β-Si3N4(0001) with 6.0 OH and 6.0 NH per nm², ordered monolayer of the silanetriol C18H40O3Si (O-H* + R-Si(OH)3 → O-Si(OH)2R* + H2O, R = octadecyl), 4 molecules per nm², 2 per cell | rev-vdW-DF2 (remark: this kind of calculation missed its lab check; such tilts were far too large; the silanes aren't cross-linked) | mean polar angle of the tail axes w.r.t. the surface normal 44 °
bare anatase TiO2(101), ordered monolayer of the carboxylic acid C13H10O2 (R-COOH → RCOO* + H*, R = biphenyl-4-yl, H* on a surface anion), 5.17 molecules per nm², 2 per cell | rev-vdW-DF2 (remark: this kind of calculation missed its lab check; such tilts were far too large; protons moved, so the layer isn't quite the equation's product) | mean polar angle of the tail axes w.r.t. the surface normal 12 °
(0001) face of bare ruthenium, ordered monolayer of the thiol C7H8S (R-SH → RS* + ½ H2, R = benzyl), 3.97 molecules per nm², 2 per cell | rev-vdW-DF2 (remark: this kind of calculation missed its lab check; such tilts were far too large) | mean polar angle of the tail axes w.r.t. the surface normal 56.5 °
pristine m-HfO₂(-111), ordered monolayer of the thiol C4H10S (R-SH → RS* + H*, R = butyl, H* on a surface anion), 4.58 molecules per nm², 2 per cell | rev-vdW-DF2 (remark: this kind of calculation missed its lab check; such tilts were far too large; protons moved, so the layer isn't quite the equation's product) | mean polar angle of the tail axes w.r.t. the surface normal 31 °
bare Cu(111), ordered monolayer of the alcohol C4H10O (R-OH → RO* + ½ H2, R = butyl), 5.21 molecules per nm², 2 per cell | rev-vdW-DF2 (remark: this kind of calculation missed its lab check; such tilts were far too large) | mean polar angle of the tail axes w.r.t. the surface normal 32 °
bare monoclinic ZrO2(-111), ordered monolayer of the sulfonic acid C8H18O3S (R-SO3H → RSO3* + H*, R = octyl, H* on a surface anion), 4.51 molecules per nm², 2 per cell | rev-vdW-DF2 (remark: this kind of calculation missed its lab check; such tilts were far too large) | mean polar angle of the tail axes w.r.t. the surface normal 36.5 °
(110) face of bare molybdenum, ordered monolayer of the phosphonic acid C4H11O3P (R-PO(OH)2 → RPO3* + H2, R = butyl), 4.09 molecules per nm², 2 per cell | rev-vdW-DF2 (remark: this kind of calculation missed its lab check; such tilts were far too large) | mean polar angle of the tail axes w.r.t. the surface normal 43.5 °
pristine m-WO₃(001), ordered monolayer of the amine C6H7N (R-NH2 → RNH2*, R = phenyl), 3.69 molecules per nm², 2 per cell | rev-vdW-DF2 (remark: this kind of calculation missed its lab check; such tilts were far too large) | mean polar angle of the tail axes w.r.t. the surface normal 39 °
clean alpha-Al₂O₃ (0001), ordered monolayer of the carboxylic acid C9H18O2 (R-COOH → RCOO* + H*, R = octyl, H* on a surface anion), 3.41 molecules per nm², 2 per cell | rev-vdW-DF2 (remark: this kind of calculation missed its lab check; such tilts were far too large) | mean polar angle of the tail axes w.r.t. the surface normal 54 °
bare wurtzite ZnO(10-10), ordered monolayer of the phosphonic acid C18H39O3P (R-PO(OH)2 → RPO3H* + H*, R = octadecyl, H* on a surface anion), 3.98 molecules per nm², 2 per cell | rev-vdW-DF2 (remark: this kind of calculation missed its lab check; such tilts were far too large; a proton has passed between the heads, so the equation gives their average form) | mean polar angle of the tail axes w.r.t. the surface normal 46 °
Si(100)-(2×1), with one H on each dimer atom, ordered monolayer of the alkyne C20H38 (Si-H* + R-C≡CH → Si-CH=CHR*, R = octadecyl), 3.38 molecules per nm², 2 per cell | rev-vdW-DF2 (remark: this kind of calculation missed its lab check; such tilts were far too large) | mean polar angle of the tail axes w.r.t. the surface normal 56 °
α-quartz SiO₂(0001) slab with a geminal hydroxyl coverage of 9.7 OH/nm², ordered monolayer of the silanetriol C12H12O3Si (O-H* + R-Si(OH)3 → O-Si(OH)2R* + H2O, R = biphenyl-4-yl), 4.87 molecules per nm², 2 per cell | rev-vdW-DF2 (remark: this kind of calculation missed its lab check; such tilts were far too large; the silanes aren't cross-linked; includes a rearrangement of the surface) | mean polar angle of the tail axes w.r.t. the surface normal 18.5 °